Computed values

compound, symmetry, system, theory, remark, result
rhombohedral InGaO₃, "R-3, #148", positive charge carriers (holes), r2SCAN with spin–orbit coupling, -, Seebeck coefficient at 300 K and a carrier concentration of 1e+18 cm⁻³ 768 μV K⁻¹; Seebeck coefficient at 300 K and a carrier concentration of 1e+19 cm⁻³ 570 μV K⁻¹; Seebeck coefficient at 300 K and a carrier concentration of 1e+20 cm⁻³ 371 μV K⁻¹; Seebeck coefficient at 300 K and a carrier concentration of 1e+21 cm⁻³ 177 μV K⁻¹
tetragonal Ba₂MnO₃F, "P4/nmm, #129", -, r2SCAN+U, "may be too low, without LO-TO splitting", maximum phonon frequency 502 cm⁻¹
orthorhombic K₂ZnSi₂O₆, "C222₁, #20", -, DFT (r2SCAN), -, shortest Si–O distance 1.61 Å; shortest Zn–O distance 1.92 Å; shortest K–O distance 2.73 Å
monoclinic C₁₂H₂₄CaCl₂N₆O₇, "C2, #5", positive charge carriers (holes), HSE06 with spin–orbit coupling, -, max. power factor/τ (T = 300 K) 12 ×10¹⁰ W/(m K² s); max. power factor/τ (T = 600 K) 14 ×10¹⁰ W/(m K² s); max. power factor/τ (T = 900 K) 15 ×10¹⁰ W/(m K² s)
monoclinic TeSe₂, "C2, #5", electron transport, r2SCAN with spin–orbit coupling, "The undoped crystal's own electrons and holes change the coefficient by 10 μV/K or more up to 10¹⁹ per cm³ at 900 K, and the second set's often at heavier doping and lower temperature too. Those values hang on the gap, and on giving electrons and holes the same relaxation time. r2SCAN usually makes a gap too narrow. HSE06 gives these bands a gap of 1.05 eV", max. power factor/τ (T = 300 K) 18 ×10¹⁰ W/(m K² s); max. power factor/τ (T = 600 K) 53 ×10¹⁰ W/(m K² s); max. power factor/τ (T = 900 K) 88 ×10¹⁰ W/(m K² s)
rhombohedral Bi₂Cu₄S₅, "R-3m, #166", -, DFT (r2SCAN), -, shortest Cu–S distance 2.22 Å; shortest Bi–S distance 2.95 Å
monoclinic CrPSe₂S₂, "C2/m, #12", absolute temperature 600 K, r2SCAN+rVV10, -, phonon thermal conductivity in the a direction inside one 100 nm grain 3.8 W/m·K; lattice thermal conductivity κL of an individual 100 nm crystallite along the b axis 2.9 W/m·K; lattice contribution to the thermal conductivity along c within one grain of size 100 nm 0.53 W/m·K
monoclinic CaBeB₂O₅, "P2₁/c, #14", -, DFT (r2SCAN), -, Froehlich coupling parameter of the electron polaron 3.33; electron polaron binding energy Ep 249 meV; effective mass of the electron polaron 1.9 m_e; average LO phonon energy 71 meV
RbSb(SO4)F2, Pna21, -, DFT (r2SCAN), -, average on-site force constant of Rb 29 N/m; average on-site force constant of Sb 309 N/m; average on-site force constant of S 1195 N/m; average on-site force constant of O 337 N/m; average on-site force constant of F 125 N/m
rhombohedral CdSnAsP, "R3m, #160", electron transport, r2SCAN with spin–orbit coupling, "The undoped crystal's own electrons and holes change the coefficient by 10 μV/K or more up to 10¹⁹ per cm³ at 300 K, up to 10²⁰ at 600 K and up to 10²⁰ at 900 K, and the second set's often at heavier doping and lower temperature too. Those values hang on the overlap, and on giving electrons and holes the same relaxation time. r2SCAN can close a real gap. HSE06 gives these bands a gap of 0.05 eV", maximum power factor per unit relaxation time (PF/τ) for Seebeck magnitudes ≥ 100 μV/K at 600 K 21 ×10¹⁰ W/(m K² s); maximum power factor per unit relaxation time (PF/τ) for Seebeck magnitudes ≥ 100 μV/K at 900 K 53 ×10¹⁰ W/(m K² s)
Ca2MnNb2O8, C2/c, -, hybrid DFT (HSE06), -, ion-clamped dielectric constant 4.10; refr. index 2.03; Δn 0.108; reflectance in the transparent region below the gap 0.115; electronic dipole polarizability 19.8 Å³ per formula unit
tetragonal BaSeS₂, "P-42₁m, #113", -, r2SCAN and r2SCAN+rVV10, -, static dielectric constant κ 12.1